a Hf3O12SnSr4(010) slab in P-1, No. 2 (terminated by 2 O, with SrO beneath, from the bulk band edges) was studied in r2SCAN meta-GGA, where its E_vac − E_VBM equals 6.61 eV. Within HSE06 hybrid DFT, the (001) surface of strontium orthosilicate (Sr2SiO4) in Fddd, No. 70 (terminated by 2 O, with Sr2Si beneath, from the bulk band edges) is found to have an E_vac − E_VBM of 7.13 eV.